| compound | space group | case | functional | remark | result |
|---|---|---|---|---|---|
| single Fe adatom on clean InP(110) | - | including reactive configurations with the surface | PBEsol | the same calculation in r2SCAN+rVV10 missed its lab check; an atom lies within the surface; it reacts with the surface, and a lower structure may well be missing | binding energy against the free atom (positive if bound) 4.29 eV |
| wurtzite AlN with Ca on 16.7% of the cation sites and Ti on 16.7% of the cation sites | - | (0001) film at +3% biaxial strain, one quasi-random Al32Ca8Ti8N48 cell, uniform polarization reversal through the layered hexagonal structure | r2SCAN+rVV10 | - | mean travel of the anions relative to the cations 0.972 Å; effective charge of an anion over its travel -3.17 e |
| amorphous In-Zn-O with In:Zn = 1:2 | - | O atom (bonded to 1 In and 3 Zn; 3.76 Å from the defect) at interstitial H (charge +1; as a hydroxyl; nearest metals Zn at 2.3 Å, In at 2.5 Å, In at 2.6 Å, In at 2.8 Å and In at 2.9 Å) | HSE06 on r2SCAN geometries | such values missed their lab check; a learned potential made the glass; the sign means little, as η is near 1 | quadrupole coupling C_Q of ¹⁷O 2.65 MHz |
| amorphous InGaZnO4 (cooled at 3 K/ps) | - | O atom (bonded to 2 In and 2 Zn at 1.88 to 2.43 Å), defect-free, quenched sample 6 | LAK on r2SCAN geometries | such values missed their lab check; a learned potential made the glass | quadrupole coupling C_Q of ¹⁷O 3.97 MHz |
| Mo(CH3O)Cl4 + CH3OH → Mo(CH3O)2Cl3 + HCl TS (protolysis, gas phase) | - | doublet pathway | ωB97X-D3(BJ) | - | magnitude of the imaginary frequency 653 cm-1; total Hirshfeld charge on the first reactant's atoms -0.04 e; net spin population on the first reactant's atoms 0.99 |
| fluorinated monoclinic ZrO2(-111) surface at a F coverage of 18.0 nm⁻² | - | reaction Zr* + 4 F* + 2 CH3CN(g) → Zr vacancy + ZrF4(CH3CN)2(g) at a top Zr atom (originally bonded to 6 F; already out on the surface, 6.4 Å from its lattice site), reconstructed surface, 1.33 nm² cell | ωB97M-V//r2SCAN+rVV10 | not checked against measurements; the surface has many rebuilt forms, and lower ones may exist; the surface is metastable, as it has a lower form | overall reaction energy per atom removed 1.25 eV |
| amorphous In-Ga-O with In:Ga = 1:2 | - | Ga atom (neighbours O at 1.83, 1.89, 1.94 and 1.99 Å; nearest metal Ga at 2.91 Å; 1.65 Å from the defect) at an O vacancy (charge +1; the missing O was bonded to 3 Ga; nearest metals Ga at 1.6 Å, Ga at 1.8 Å, Ga at 2.1 Å, In at 3.1 Å and Ga at 3.6 Å) | LAK on r2SCAN geometries | not checked against measurements; a learned potential made the glass; it may ionize in a larger cell; the isotropic part lacks core polarization; this form is never the stable one in HSE06 | isotropic ⁶⁹Ga hyperfine coupling 770 MHz; principal ⁶⁹Ga hyperfine value (smallest in size) 727 MHz; principal ⁶⁹Ga hyperfine value (middle in size) 733 MHz; principal ⁶⁹Ga hyperfine value (largest in size) 849 MHz |
| amorphous SnO2 network | - | one H2O molecule, at one cell's bottleneck, in a ring of 5 Sn and 5 O atoms, centred 0.96 Å from the nearest atom of the undisturbed glass, closest contact H to O 1.33 Å, at the transition state | r2SCAN+rVV10 | a learned potential made the glass; bonds of the glass change; for the intact gas, which may also react with the glass; the barrier is only a lower bound for its path | Bader charge of the molecule -0.05 e; longest bond length in the molecule 1.030 Å; largest displacement of an atom of the glass 2.03 Å; strain energy of the glass 2.45 eV; strain energy that stays once the gas is removed 0.17 eV |
| β-Ga2O3 | C2/m | Rh on Ga's site, charge +1, spin 1/2, on the Ga site with 6 O at a mean 2.00 Å, about Cs symmetry, nucleus: Rh with 6 O at 1.93 to 2.03 Å, part of the defect and with the most spin | HSE06 | - | net spin on the atom (in its Voronoi cell) 0.703 electrons; net s spin on the atom (in its PAW sphere) 0.003 electrons; net p spin on the atom (in its PAW sphere) 0.002 electrons; net d spin on the atom (in its PAW sphere) 0.690 electrons |
| bare Ni(111) substrate | - | ordered monolayer of the phosphonic acid C12H24F3O3P (R-PO(OH)2 → RPO3H* + ½ H2, R = 12,12,12-trifluorododecyl), 1-molecule cell, 4.81 molecules/nm² | r2SCAN+rVV10 on rev-vdW-DF2 geometries | not checked against measurements | reaction energy per molecule (from the uncoated surface and the gas, negative if favourable) -2.74 eV; work function of the uncoated surface 5.02 eV |
| (101) surface of α-cristobalite SiO2 with a single-silanol density of 4.9 nm⁻² | - | Sb atom (in C5H14OSbSeSi; bonded to O and Se, and to O of the surface) of the adsorbed product of the step O-Sb(OEt)2* + Se(SiMe3)2 → O-Sb(OEt)(Se(SiMe3))* + SiMe3(OEt) (earlier: Sb(OEt)3 binds at O-H and loses OEt as EtOH), adsorbate coverage of 0.61 per nm² | PBEsol ΔSCF on r2SCAN+rVV10 geometries | not checked against measurements; the product may have lower forms; less sure, as electrons probably drifted into a level that the hole pulls down | core-level Sb 3d5/2 binding-energy shift (relative to Sb bonded to 3 O in gaseous Sb(OEt)3) -0.05 eV |
| aqueous oxidation of the Si-Si bond of SiF3-SiH2CH3 (a cluster model of carbon-doped silicon) by peracetic acid | - | 3 extra explicit H2O, [etchant] = 1 M, multistep oxidation pathway | B3LYP-D4/C-PCM | this method missed its lab check | Gibbs energy rise at 25 °C (between the two points that set ωB97M-V's barrier) 36.2 kJ/mol |
| reaction AlH3(N(CH3)3)* → AlH2(N(CH3)3)* + H* on Al/Sc-terminated Al3Sc(111) precovered with 2.5 Me-amd per nm² | - | 2.03 nm² cell, Me-amd: N,N'-dimethylacetamidinate | harmonic transition-state theory on RPBE//rev-vdW-DF2 | the layer rearranges into a higher form than its reference, and a lower one may exist; it may split as it lands; may be too fast, as any rise to the separated fragments isn't counted; the reactant is unbound in this method, so this means little | log10 of the forward rate constant in s⁻¹ (200 °C) 11.1; log10 of the forward rate constant in s⁻¹ (300 °C) 11.4; log10 of the forward rate constant in s⁻¹ (400 °C) 11.6 |
| polar Pca2₁ phase of Hf0.5Zr0.5O2 with 6.25 cat.% Ca and compensating vacancies on 3.12% of O sites | - | εxx = εyy = +2% referred to the polar phase's (111) plane, this phase's own lowest-energy orientation, one SQS realization, Hf15Zr15Ca2O62 | HSE06 on r2SCAN+rVV10 geometries | not checked against measurements | highest filled level relative to the polar Pca21 film's (aligned at the anions) 0.00 eV; lowest empty level relative to the polar Pca21 film's (aligned at the anions) 0.00 eV |
| magnesium monoxide | - | point defect Hg_Mg, charge +2, spin 1, about Oh symmetry, nucleus: Hg with 6 O at 2.15 to 2.16 Å, part of the defect and with the most spin | PBEsol on HSE06 geometries | - | net spin on the atom (in its Voronoi cell) 0.392 electrons |
| am-HfO2 with a surface F concentration of 6.7 at./nm² | - | C atom (bonded to H, O and 2 C) of intact adsorbed iPrOH, adsorbate coverage of 0.84 per nm² | HSE06 ΔSCF on r2SCAN+rVV10 geometries | not checked against measurements; one small patch, and a learned potential made the glass; the surface is metastable, as it has a lower form; a bond of the surface opens | core-level C 1s binding-energy shift (relative to C bonded to H, O and 2 C in gaseous iPrOH) 0.34 eV |
| Ge vacancy near the interface of coherently strained Si0.5Ge0.5 on a Si(001) substrate | - | distance into Si0.5Ge0.5 from interface 1: 7.7 Å, first coordination shell of 3 Ge and 1 Si | r2SCAN | one site in one model; one charge is only metastable; a nearby site is lower; a lower state of another sort isn't counted; the same calculation in HSE06 missed its lab check | transition level above valence band of Si0.5Ge0.5 (+1/0) -0.41 eV |
| GaP (F-43m) with Si on 3.12% of the P sites (7.7×10²⁰ cm⁻³) | - | periodic array of neutral dopants, at the undoped r2SCAN lattice | r2SCAN | not checked against measurements | mean linear lattice strain if the cell were freed 0.091 %; linear lattice strain per dopant density 1.17 Å³; calculated change in the band gap from the dopants' lattice strain alone 0.005 eV |
| ruthenium monoaluminide | Pm-3m | random distribution of Zr on the Al sublattice, 2.8 defects per 100 lattice sites, i.e. 6% of the Al sublattice | r2SCAN on PBEsol geometries | - | density of states at the Fermi level 0.77 states/(eV atom) |
| a 2-atom Rh cluster on β-Si3N4(10-10) with 4.5 NH2 and 4.5 NH per nm² | - | lowest form found, unreacted with the surface | HSE06+D3(BJ)//r2SCAN+rVV10 | the same calculation in r2SCAN+rVV10 missed its lab check; an atom lies within the surface; may include a change of the surface itself | binding energy per atom against isolated adatoms (positive if bound) 0.27 eV; energy to detach one atom as an isolated adatom 0.54 eV |
| Ni2Al3 | P-3m1 | V_Ni-Ti_i complex, in a hole beside the vacant site | r2SCAN | not checked against measurements | formation energy relative to that of Ti on Ni's site -0.98 eV; formation energy relative to that of Ti's most stable site (extreme Ni-rich limit, where a native defect costs no energy) 1.53 eV; formation energy relative to that of Ti's most stable site (extreme Al-rich limit, where a native defect costs no energy) 0.54 eV; formation energy relative to that of Ti's most stable site (chemical potentials midway between their two extremes) 1.03 eV |
| thermal ALD of Pt on Pt(111) from Pt(acac)2, then Al(CH3)3 | - | doses: 10 Pa for 2 s then 100 Pa for 10 s, with 5 s purges, acac: acetylacetonate | a mean-field microkinetic model on RPBE//rev-vdW-DF2 (worse than guessing on published processes) | this model missed its lab check; the model has no sink for the precursor's carbon, so any that stays limits growth; saturation is unsure, as dense layers rebuild the surface; no growth of Pt, with solid PtAl favoured; that may be false, as this functional puts deposition too far uphill; the co-reactant alone keeps depositing its own metal | net Pt growth per cycle (300 °C) 0.00 atoms/nm² |
| shorted SrRuO3(001)/PbTiO3(001)/SrRuO3(001) MFM stack (tetragonal P4mm ferroelectric, RuO2 electrode termination) | - | 17 cation planes thick, PbO-terminated, cubic perovskite SrRuO3 electrodes strained to the film, abrupt single-domain model, with Ca replacing all outermost cations at the top interface, P pointing away from the top interface | RPBE on r2SCAN+rVV10 geometries | not checked against measurements; sensitive to spin; a band edge is near the Fermi level in r2SCAN+rVV10, so carriers may spill into the film; a band edge is near the Fermi level in r2SCAN+rVV10, so carriers may spill into the film in the reference capacitor | shift of the top interface's electron barrier from the stoichiometric interface's 0.13 eV |
| the transition state of the gas-phase ligand exchange Pt(acac)2 + Al(CH3)2Cl → Pt(acac)Cl + Al(acac)(CH3)2 | - | singlet path, step 2 of 2; acac: acetylacetonate | ωB97X-D3(BJ) | - | Pt-O distance (bond that the reaction breaks) 2.02 Å; Pt-O Mayer bond order (bond that the reaction breaks) 0.47; Al-Cl distance (bond that the reaction breaks) 2.40 Å; Al-Cl Mayer bond order (bond that the reaction breaks) 0.55; Pt-Cl distance (bond that the reaction forms) 2.29 Å; Pt-Cl Mayer bond order (bond that the reaction forms) 0.64 |